We ran DFT-HSE06 on PbB2ZrS3O3 in P1 and found that its calculated direct gap Eg,dir is 3.498 eV.
We ran DFT-HSE06 on AlIn3P2AsSb in P1 (+1% [010] uniaxial strain) and found that its calculated direct gap Eg,dir is 1.161 eV, its energy relative to the unstrained structure is 0.520 meV atom⁻¹ and its σ (uniaxial, tension positive) is 0.625 GPa.
We ran rSCAN on ordered MgS0.5Se0.5 in P-4m2 ((100) biaxial strain, ε = +1%) and found that its calculated direct gap Eg,dir is 3.316 eV.
When KNa2SbO4 in I-42m is calculated with DFT (LDA), the calculated direct gap Eg,dir is 2.843 eV.
When ScTlTe3 in Cmc21 is calculated with r2SCAN+D3(BJ) (remark: doubtful: the gap is so narrow that the bands may be crossed or inverted), the calculated direct gap Eg,dir is 0.213 eV.
We ran revM06 on Ga2GeSe in I-42d (4 GPa) and found that its calculated direct gap Eg,dir is 2.977 eV.
When Zn3Se2Te in Imm2 is calculated with HLE16, the calculated direct gap Eg,dir is 2.139 eV.
We ran DD-PBE0 on MgCdSSe in P3m1 and found that its calculated direct gap Eg,dir is 2.573 eV.
When LiYS2 in I-42d is calculated with QSGW, the calculated direct gap Eg,dir is 5.457 eV.
We ran DFT-HSE06 on ordered Mg0.5Zn0.5S in Pmc21 and found that its calculated direct gap Eg,dir is 3.861 eV.
When RbZn2BO3Cl2 in R32 (6 GPa) is calculated with LMBJ, the calculated direct gap Eg,dir is 6.951 eV.
We ran GW (G₀W₀@r2SCAN) on Ga5SbAs4 in I-4m2 and found that its calculated direct gap Eg,dir is 1.181 eV.
When Pb3Sn2S4Se in R3m (-0.8% biaxial strain in the (0001) plane) is calculated with DFT-HSE06, the calculated direct gap Eg,dir is 0.300 eV.
We ran rev-vdW-DF2 on ZrS2 in P63mc and found that its calculated direct gap Eg,dir is 1.486 eV.
When NaInW2O8 in P-3m1 is calculated with GW (G₀W₀@r2SCAN), the calculated direct gap Eg,dir is 6.799 eV.
When BaSrAuAs in F-43m is calculated with EV93, the calculated direct gap Eg,dir is 1.045 eV.